Q: What does TM give for LuGaCl6 [#5]?
A: The median energy of the optical transitions is 8.890 eV.

Task: estimate the mBJ result for CuHg2AlTe4 [#31] (uniaxial strain ∥ [100]: -3%).
Answer: median energy of the optical transitions 3.815 eV

Q: What does MS2 give for Y5AgSe8 [#82] (under +3.38% shear between [001] and [100])?
A: The median energy of the optical transitions is 4.541 eV, the energy relative to the unstrained cell is 2.386 meV/atom and the shear stress is 0.975 GPa.

Q: What does DFT (LDA) give for Ga5H9 [#107]?
A: The median energy of the optical transitions is 4.033 eV.

Task: estimate the DFT-r2SCAN result for CdSc2SnO6 [#146] (uniaxial strain ∥ [0001]: +0.5%).
Answer: median energy of the optical transitions 8.292 eV, energy relative to the unstrained cell 0.127 meV/atom and uniaxial stress, positive in tension 0.879 GPa

Q: What does HSE06+BSE give for Pb2HgO2Cl2 [#12]?
A: The median energy of the optical transitions is 5.671 eV.

Task: estimate the WC result for Cd2MgSSe2 [#164].
Answer: median energy of the optical transitions 4.279 eV

Task: estimate the DFT-r2SCAN result for beta-silver gallium oxide (+1% equibiaxial strain in (100)).
Answer: median energy of the optical transitions 6.657 eV, energy relative to the unstrained cell 1.077 meV/atom and mean in-plane stress, positive in tension 1.395 GPa

Task: estimate the BEEF-vdW result for BaNiCl6 [#166].
Answer: median energy of the optical transitions 1.365 eV

Task: estimate the DFT-r2SCAN result for NaCaAs [#216].
Answer: median energy of the optical transitions 4.398 eV

Task: estimate the r2SCAN+D3(BJ) result for selenium dioxide [#135] (at a pressure of 4.5 GPa).
Answer: median energy of the optical transitions 7.302 eV

Q: What does rev-vdW-DF2 give for ordered Ga0.75Al0.25Se0.75S0.25 [#156] (at a pressure of 4.5 GPa)?
A: The median energy of the optical transitions is 4.755 eV.

Q: What does DFT-PBEsol give for pyrochlore bismuth stannate (uniaxial strain ∥ [110]: -2%)?
A: The median energy of the optical transitions is 5.972 eV, the energy relative to the unstrained cell is 3.554 meV/atom and the uniaxial stress, positive in tension is -4.011 GPa.

Task: estimate the DFT-r2SCAN result for silver aluminate [#194] (-1.2% equibiaxial strain in (11-20)).
Answer: median energy of the optical transitions 5.491 eV, energy relative to the unstrained cell 4.758 meV/atom and mean in-plane stress, positive in tension -5.616 GPa

Q: What does DFT-r2SCAN give for Y2InGa2N5 [#107]?
A: The median energy of the optical transitions is 5.482 eV.

Q: What does rSCAN give for Ti2Cl3Br3 [Amm2] (+3% biaxial strain in the (010) plane)?
A: The median energy of the optical transitions is 4.134 eV.

Q: What does DFT-PBEsol give for zinc metagermanate ilmenite (-2.25% equibiaxial strain in (11-20))?
A: The median energy of the optical transitions is 9.611 eV, the energy relative to the unstrained cell is 10.96 meV/atom and the mean in-plane stress, positive in tension is -7.771 GPa.

Q: What does DFT-PBEsol give for Ge2SiN4 [#122]?
A: The median energy of the optical transitions is 8.440 eV.

Q: What does MGGAC give for TiSn3SSe7 [#6] (biaxially strained by -2.4% in the (001) plane, cell otherwise fixed) (remark: doubtful: so small a gap may close between the k-points)?
A: The median energy of the optical transitions is 4.361 eV.

Q: What does r2SCAN+D3(BJ) give for sulfur trioxide [#114]?
A: The median energy of the optical transitions is 11.55 eV.

Q: What does rev-vdW-DF2 give for arsenic trifluoride [#40]?
A: The median energy of the optical transitions is 8.712 eV.

Q: What does rSCAN give for Ba2OTe [#129] (-3% equibiaxial strain in (001))?
A: The median energy of the optical transitions is 5.973 eV.

Task: estimate the rev-vdW-DF2 result for H2Ca2O3 [P-3m1] (+1.6% uniaxial strain along [11-20]).
Answer: median energy of the optical transitions 9.418 eV, energy relative to the unstrained cell 0.884 meV/atom and uniaxial stress, positive in tension 1.741 GPa

Q: What does DFT-r2SCAN give for LaBiIn2O6 [#31] (-0.5% equibiaxial strain in (010))?
A: The median energy of the optical transitions is 7.247 eV.